First-principles data

Task: estimate the PBEsol result for AlNbTe2 (#164).
Answer: formation energy -0.12 eV per atom

Q: What does r2SCAN+rVV10 give for TlInS2-III?
A: The density is 6.71 g/cm³, the energy above competing phases is -30 meV/atom and the cohesive energy is 3.50 eV/atom.

Task: estimate the r2SCAN result for RuIr (#187).
Answer: density 17.59 g/cm³, energy above competing phases 21 meV/atom, cohesive energy 6.72 eV/atom and states at Fermi level 0.88 per eV per atom

Q: What does r2SCAN give for Ti8B16H (P3m1)?
A: The formation energy is -1.01 eV per atom.